First-principles data

1. NiFe [R3̄m], neutral Ni on the Fe site (Ni_Fe), 32-site supercell: GGA-PBEsol near-Fermi-level density of states (DOS, window half-width ≈ 0.4 eV) 1.011 states/eV per atom, electron spin polarization in an energy window around EF -49.63 %, net μ_spin per cell 49.9 μB, maximum atom-resolved spin moment 2.555 μB
2. HfTa3C4 [Pm-3m]: LDA (remark: doubtful) near-Fermi-level density of states (DOS, window half-width ≈ 0.4 eV) 0.315 states/eV per atom
3. TiZr₂N₃ [P3̄m1]: GGA-PBEsol near-Fermi-level density of states (DOS, window half-width ≈ 0.4 eV) 0.359 states/eV per atom
4. CoNi2Sn2S2 [C2/m]: GGA-PBE near-Fermi-level density of states (DOS, window half-width ≈ 0.4 eV) 0.577 states/eV per atom, electron spin polarization in an energy window around EF -12.14 %, maximum atom-resolved spin moment 0.554 μB
5. Ga₃PAsSb [P3m1], Hg atom occupying a Ga lattice site (Hg_Ga) (next to 1 As and 3 Sb), site fraction 1/12: GGA-PBE near-Fermi-level density of states (DOS, window half-width ≈ 0.4 eV) 0.095 states/eV per atom
6. RuIrO₄ [Cmmm], biaxial ε∥ = -1.5% on (100) ≡ {110}_tet: LDA near-Fermi-level density of states (DOS, window half-width ≈ 0.4 eV) 0.498 states/eV per atom
7. CaAg [Cmcm], neutral Ag on the Ca site (Ag_Ca), 24-site supercell: GGA-PBEsol near-Fermi-level density of states (DOS, window half-width ≈ 0.4 eV) 0.511 states/eV per atom
8. Cu2TlTe2 [I4/mmm], neutral Tl vacancy, 25-atom cell: rSCAN near-Fermi-level density of states (DOS, window half-width ≈ 0.4 eV) 0.366 states/eV per atom
9. WTiSe₂Te₂ [P6̄m2]: rev-vdW-DF2 near-Fermi-level density of states (DOS, window half-width ≈ 0.4 eV) 0.500 states/eV per atom
10. MgTiB4 [Immm]: r²SCAN near-Fermi-level density of states (DOS, window half-width ≈ 0.4 eV) 0.232 states/eV per atom
11. CsK [Pm-3m]: GGA-PBEsol near-Fermi-level density of states (DOS, window half-width ≈ 0.4 eV) 0.954 states/eV per atom, ΔE_mix vs. Im3̄m Cs and Im3̄m K 3.596 meV per atom
12. Ti₂CN [R3̄m]: BLYP near-Fermi-level density of states (DOS, window half-width ≈ 0.4 eV) 0.323 states/eV per atom
13. Cu₂TlSe₂ [I4/mmm], S atom occupying a Se lattice site (S_Se), dopant: S, 10%: GGA-PBE near-Fermi-level density of states (DOS, window half-width ≈ 0.4 eV) 0.524 states/eV per atom
14. Hf₂Ti₂C₃N [R3̄m], P atom occupying a C lattice site (P_C) (next to 6 Hf), dopant: P, 16.7%: LDA near-Fermi-level density of states (DOS, window half-width ≈ 0.4 eV) 0.284 states/eV per atom
15. C54 TiSi₂: rev-vdW-DF2 near-Fermi-level density of states (DOS, window half-width ≈ 0.4 eV) 0.362 states/eV per atom
16. FeSb [Cmcm], P atom occupying a Sb lattice site (P_Sb), site fraction 1/16: GGA-PBEsol near-Fermi-level density of states (DOS, window half-width ≈ 0.4 eV) 0.853 states/eV per atom, electron spin polarization in an energy window around EF -3.07 %, net μ_spin per cell 0.348 μB, maximum atom-resolved spin moment 1.529 μB
17. TaNb₄N₅ [Amm2], Cl atom occupying a N lattice site (Cl_N) (site 5 of 5), dopant: Cl, 10%: GGA-PBEsol near-Fermi-level density of states (DOS, window half-width ≈ 0.4 eV) 0.235 states/eV per atom
18. Pt₃Pd₃GeSi₂ [P31m], neutral Si-site vacancy (V_Si), 27-site supercell: optB88-vdW near-Fermi-level density of states (DOS, window half-width ≈ 0.4 eV) 0.356 states/eV per atom
19. Hf₃Zr₂N₅ [Immm]: GGA-PBE near-Fermi-level density of states (DOS, window half-width ≈ 0.4 eV) 0.309 states/eV per atom
20. CsCl-type FeRh: GGA-PBEsol (remark: doubtful) near-Fermi-level density of states (DOS, window half-width ≈ 0.4 eV) 0.983 states/eV per atom, electron spin polarization in an energy window around EF -60.60 %
21. LaYAl₄ [I4̄m2]: LDA near-Fermi-level density of states (DOS, window half-width ≈ 0.4 eV) 0.571 states/eV per atom
22. GeSi₃C₃Sn [P3m1], neutral Si-site vacancy (V_Si) (next to 4 C), 32-site supercell: LAK near-Fermi-level density of states (DOS, window half-width ≈ 0.4 eV) 0.158 states/eV per atom
23. WMoSi₄ [P4/mmm], neutral Si-site vacancy (V_Si) (next to 1 Mo, 5 Si and 4 W), 24-site supercell: GGA-PBEsol near-Fermi-level density of states (DOS, window half-width ≈ 0.4 eV) 0.349 states/eV per atom
24. LiScTaS4 [P2/m]: SCAN near-Fermi-level density of states (DOS, window half-width ≈ 0.4 eV) 0.255 states/eV per atom
25. Ir3Rh [I4/mmm]: LDA near-Fermi-level density of states (DOS, window half-width ≈ 0.4 eV) 1.023 states/eV per atom
26. TaMoSe4 [P-3m1], I substituting for Se (site 2 of 4), 1 in 24: GGA-PBE near-Fermi-level density of states (DOS, window half-width ≈ 0.4 eV) 0.315 states/eV per atom
27. Si₄C₃Ge [Cm], As atom occupying a C lattice site (As_C) (site 2 of 3), dopant: As, 16.7%: WC near-Fermi-level density of states (DOS, window half-width ≈ 0.4 eV) 0.120 states/eV per atom
28. BaSrGa₃Al [P3m1], Na atom occupying a Sr lattice site (Na_Sr), site fraction 1/4: revPBE near-Fermi-level density of states (DOS, window half-width ≈ 0.4 eV) 0.562 states/eV per atom
29. HfTiSe2Te2 [P3m1]: LDA near-Fermi-level density of states (DOS, window half-width ≈ 0.4 eV) 0.351 states/eV per atom
30. WReMoS₆, freestanding sheet: GGA-PBEsol (remark: doubtful) near-Fermi-level density of states (DOS, window half-width ≈ 0.4 eV) 0.470 states/eV per atom
31. Hf₃Sn₃O₂ [P6̄2m]: SCAN near-Fermi-level density of states (DOS, window half-width ≈ 0.4 eV) 0.532 states/eV per atom
32. C14 HfAl₂ [P6₃/mmc], Ti atom occupying a Hf lattice site (Ti_Hf), site fraction 1/12: vdW-DF-cx near-Fermi-level density of states (DOS, window half-width ≈ 0.4 eV) 0.368 states/eV per atom